1. In2Ga2AsSb3 (space group Amm2), neutral As-on-Sb antisite (site 1 of 2), 32-atom cell: r2SCAN meta-GGA mean outward shift of the defect site's first shell of neighbours -0.133 Å, largest shift of a host atom 0.145 Å
2. ordered Cd0.5Zn0.5O (space group P3m1), neutral Cd vacancy (site 1 of 3), 36-atom cell: r2SCAN meta-GGA mean outward shift of the defect site's first shell of neighbours 0.118 Å, largest shift of a host atom 0.234 Å
3. CaPdRhGe2 (space group I-4m2), neutral Rh-on-Ge antisite, 25-atom cell: r2SCAN meta-GGA mean outward shift of the defect site's first shell of neighbours 0.036 Å, largest shift of a host atom 0.092 Å
4. Al1 Ta2 (space group I41/amd), neutral Ta vacancy (next to 4 Al and 8 Ta), 24-atom cell: r2SCAN meta-GGA mean outward shift of the defect site's first shell of neighbours -0.022 Å, largest shift of a host atom 0.122 Å
5. Bi2 Mg1 Te4 (space group R-3m), neutral Bi vacancy, 28-atom cell: r2SCAN+D3(BJ) mean outward shift of the defect site's first shell of neighbours 0.017 Å, largest shift of a host atom 0.187 Å
6. Co3 Cu1 Ge4 Y2 (space group P-4m2), neutral antisite Cu on the Co sublattice (4-fold site), 30-atom cell: DFT (PBEsol) mean outward shift of the defect site's first shell of neighbours 0.065 Å, largest shift of a host atom 0.065 Å
7. Co1 La1 Na1 O6 W1 (space group P21/m), neutral Co vacancy, 40-atom cell: r2SCAN meta-GGA mean outward shift of the defect site's first shell of neighbours 0.110 Å, largest shift of a host atom 0.284 Å
8. B4 In1 Sb5 (space group Cm), neutral B vacancy (site 1 of 2), 30-atom cell: DFT (PBEsol) mean outward shift of the defect site's first shell of neighbours -0.106 Å, largest shift of a host atom 0.397 Å
9. Ni6 Si1 V1 (space group P4/mmm), neutral antisite Ni on the Si sublattice, 32-atom cell: r2SCAN meta-GGA mean outward shift of the defect site's first shell of neighbours 0.018 Å, largest shift of a host atom 0.032 Å
10. Ga1 Ni4 Zr1 (space group F-43m), neutral antisite Zr on the Ni sublattice, 24-atom cell: r2SCAN meta-GGA mean outward shift of the defect site's first shell of neighbours 0.039 Å, largest shift of a host atom 0.150 Å
11. SnGe3C2 (space group P3m1), neutral C vacancy (next to 1 Ge and 3 Sn), 24-atom cell: r2SCAN meta-GGA mean outward shift of the defect site's first shell of neighbours -0.282 Å, largest shift of a host atom 1.074 Å
12. ordered Sn0.5Ge0.25Si0.25 (space group Pm), neutral Sn vacancy (site 3 of 6), 24-atom cell: r2SCAN meta-GGA mean outward shift of the defect site's first shell of neighbours -0.246 Å, largest shift of a host atom 0.493 Å
13. SnSi8C (space group Cm), neutral Si vacancy (site 7 of 8), 30-atom cell: r2SCAN meta-GGA mean outward shift of the defect site's first shell of neighbours -0.594 Å, largest shift of a host atom 2.103 Å
14. Cd3SnS4 (space group P4/mmm), neutral Cd vacancy (site 2 of 2), 32-atom cell: r2SCAN meta-GGA mean outward shift of the defect site's first shell of neighbours 0.127 Å, largest shift of a host atom 0.168 Å
15. InGaAsSb (space group P2221), neutral As vacancy, 32-atom cell: r2SCAN meta-GGA mean outward shift of the defect site's first shell of neighbours 0.026 Å, largest shift of a host atom 0.574 Å
16. TiMnIr2Co2Al2 (space group P-4m2), neutral Ti-on-Al antisite (site 2 of 2), 32-atom cell: r2SCAN meta-GGA mean outward shift of the defect site's first shell of neighbours -0.008 Å, largest shift of a host atom 0.039 Å
17. Al1 Ga3 N2 P2 (space group P1), neutral antisite Al on the P sublattice (site 3 of 4), 32-atom cell: r2SCAN meta-GGA mean outward shift of the defect site's first shell of neighbours 0.158 Å, largest shift of a host atom 1.222 Å
18. TaNbMo2C3 (space group R3m), neutral Mo vacancy (3-fold site), 28-atom cell: r2SCAN meta-GGA mean outward shift of the defect site's first shell of neighbours -0.065 Å, largest shift of a host atom 0.087 Å
19. Au4 In1 Sr1 Zn1 (space group I-4m2), neutral antisite Au on the In sublattice, 28-atom cell: r2SCAN meta-GGA mean outward shift of the defect site's first shell of neighbours -0.013 Å, largest shift of a host atom 0.132 Å
20. C2 In1 Sn1 Ti4 (space group P-6m2), neutral Sn vacancy, 32-atom cell: r2SCAN meta-GGA mean outward shift of the defect site's first shell of neighbours 0.002 Å, largest shift of a host atom 0.032 Å
21. SrUSe2O8 (space group P-1), neutral O vacancy (site 2 of 8), 24-atom cell: DFT (PBEsol) mean outward shift of the defect site's first shell of neighbours 0.106 Å, largest shift of a host atom 0.889 Å
22. Ga3 La2 Pt4 Zn1 (space group P-4m2), neutral antisite La on the Ga sublattice (5-fold site), 30-atom cell: r2SCAN meta-GGA mean outward shift of the defect site's first shell of neighbours 0.219 Å, largest shift of a host atom 0.374 Å
23. Co1 La5 Sn1 (space group P4/mmm), neutral Sn vacancy, 28-atom cell: r2SCAN meta-GGA mean outward shift of the defect site's first shell of neighbours 0.055 Å, largest shift of a host atom 0.442 Å
24. Ir3 La2 Mn1 (space group R-3m), neutral Mn vacancy, 24-atom cell: r2SCAN meta-GGA mean outward shift of the defect site's first shell of neighbours 0.042 Å, largest shift of a host atom 0.108 Å
25. Al2 Co1 La1 Mg1 (space group P4/mmm), neutral antisite Al on the La sublattice, 30-atom cell: r2SCAN meta-GGA mean outward shift of the defect site's first shell of neighbours -0.256 Å, largest shift of a host atom 0.292 Å
26. Mn14FeCo (space group P4/mmm), neutral Mn vacancy (site 2 of 5), 32-atom cell: r2SCAN meta-GGA (remark: doubtful: the cell may not be fully relaxed) mean outward shift of the defect site's first shell of neighbours 0.003 Å, largest shift of a host atom 0.060 Å
27. Hf3 S2 Se6 Zr1 (space group Cm), neutral Se vacancy (site 2 of 4), 36-atom cell: r2SCAN+D3(BJ) mean outward shift of the defect site's first shell of neighbours 0.360 Å, largest shift of a host atom 0.375 Å
28. β-FeSO4, neutral O vacancy (1-fold site), 48-atom cell: r2SCAN meta-GGA mean outward shift of the defect site's first shell of neighbours -0.099 Å, largest shift of a host atom 0.226 Å
29. Mg1 Pt2 Sc2 (space group P4/mbm), neutral Pt vacancy, 30-atom cell: r2SCAN meta-GGA mean outward shift of the defect site's first shell of neighbours 0.025 Å, largest shift of a host atom 0.126 Å
30. Ag1 Cl2 Cs1 (space group P4/nmm), neutral Cs vacancy, 32-atom cell: r2SCAN meta-GGA mean outward shift of the defect site's first shell of neighbours 0.052 Å, largest shift of a host atom 0.192 Å
31. Ba2 Cu1 Ni1 (space group R3m), neutral Ba vacancy (site 2 of 2), 28-atom cell: r2SCAN meta-GGA mean outward shift of the defect site's first shell of neighbours 0.035 Å, largest shift of a host atom 0.130 Å
32. As3 Rh6 Si1 Sr1 (space group P-6m2), neutral As vacancy, 33-atom cell: r2SCAN meta-GGA mean outward shift of the defect site's first shell of neighbours 0.048 Å, largest shift of a host atom 0.169 Å